{"compound": "CdHg₃MgTe₅", "space_group": "#160", "system": "at a pressure of 1.5 GPa", "method": "HSE06", "unit-cell parameter a [Å]": 4.580, "c [Å]": 55.86, "density [g/cm³]": 6.757, "average nearest-neighbor distance ⟨dNN⟩ [Å]": 2.795, "minimum first-shell distance around Hg [Å]": 2.805, "maximum first-shell bond length around mercury [Å]": 2.815}